First-principles data

1. α-cristobalite SiO2(101) with 4.9 single silanols per nm², band of the symmetric C-H stretch of CH3 bonded to C (one mode per cell) at the reacting site after the step O-H* + SiMe3(OEt) → O-SiMe2(OEt)* + CH4, 1.6 nm² cell: DFT (PBEsol) (remark: the product may have lower forms) mean length of the bonds involved in the stretch 1.102 Å